DFT results

Q: What does TASK on r2SCAN geometries give for Si3Ge (space group P-4m2) in which Tl replaces 3.12% of the Ge atoms (3.8×10²⁰ cm⁻³) (ordered alloy phase, periodic dopants in the neutral charge state, undoped r2SCAN lattice vectors, spin-orbit effects omitted) (remark: not checked against measurements)?
A: The band velocity relative to the undoped band's (corrected for the array's band folding, at the Fermi surface) is 0.91, the spectral weight kept by the unfolded band (at the Fermi surface) is 71 %, the share of the band on Tl (at the Fermi surface) is 8.8 % and the share of the band on the replaced atom before doping (at the Fermi surface) is 1.1 %.

Q: What does r2SCAN give for an O atom (neighbours Ga at 1.80 Å (which has 4 O), Ga at 1.82 Å (3 O); 3.84 Å from the defect) at an O vacancy holding one H (charge -1; as H on metal; the missing O was bonded to 2 In, 1 Ga and 1 Zn; nearest metals Zn at 2.0 Å, Ga at 2.1 Å, In at 2.3 Å, In at 2.5 Å and In at 3.2 Å) in amorphous multicomponent oxide with In, Ga and Zn cations in a mole ratio of 3:1:1 (remark: such values missed their lab check; a learned potential made the glass; it may ionize in a larger cell; metals trap two of the electrons, and in HSE06 such forms are almost never as stable as charge +1)?
A: The quadrupole coupling C_Q of ¹⁷O is 4.34 MHz and the field-gradient asymmetry η is 0.80.